First-principles data

At the r2SCAN level, the (301) facet of YHO (yttrium hydride oxide) (Pnma) shows a surface energy of 0.93 J/m^2.
At the PET-MAD, on structures that it relaxed and DFT didn't level, the (100) facet of NaCl-type hafnium carbide (remark: on (100), O next to Hf, H to C) shows a machine-learned force field (MLFF) energy of side-by-side H2O dissociation products at MLFF-optimized geometries of -1.08 eV.
At the r2SCAN+rVV10 level, K2CdTe (Fm-3m) shows a ΔE_f of -0.72 eV atom⁻¹.
According to r2SCAN+U, Tl2WO6 (P2/c) has a shear modulus of 35 GPa and a Young's modulus of 93 GPa.
According to HSE06, Cs12HfSiTe2F16 (P-3m1) has a theoretical lowest direct bandgap of 3.13 eV.
According to r2SCAN, Sr23SiO24 (Cm) has a mean atomic volume of 17.2 Å^3/atom.
According to PBEsol, a neutral O monovacancy in zirconium iridium oxide Zr24IrO47 (P1) (O-rich) has a formation energy E_f of 3.24 eV.
According to r2SCAN+U, with faces that a learned potential relaxed and DFT didn't, the lithium copper oxide LiCuO2 (P21/c) has a formation energy of a 5 nm nanoparticle from MLIP-relaxed slabs (no DFT relaxation) of -1.152 eV atom⁻¹.
According to r2SCAN, Ni3IrO6 (R3) has a mean atomic volume of 9.7 Å^3/atom.
At the r2SCAN level, Lu12Zr11PO41N (Cm) shows a crystallographic density D_x of 6.20 g/cm3, a ΔE vs. competing phases of 138 meV/atom and a cohesive energy of the solid of 7.20 eV atom⁻¹.
At the r2SCAN level, BaY2Hf4Se12 (C2/m) shows a theoretical lowest direct bandgap of 2.10 eV.
According to r2SCAN, the Cu-Ag-Al compound CuAgAl (P4/nmm) has a magnetic moment of 0.00 μB per atom.
At the r2SCAN+rVV10 level, the potassium mercury cadmium telluride K4HgCdTe2 (R-3m) shows a ΔE_f of -0.81 eV atom⁻¹.
At the r2SCAN level, the cesium rhodium copper phosphide Cs2Rh2Cu4P5 (I4/mmm) shows a shear modulus of 35 GPa and a Young's modulus of 87 GPa.
According to r2SCAN+rVV10, the lead titanium oxide PbTiO4 (Cmmm) has a mean atomic volume of 12.1 Å^3/atom.
At the r2SCAN level, Sr3SiN3 (R-3) shows a magnetic moment of 0.00 μB per atom.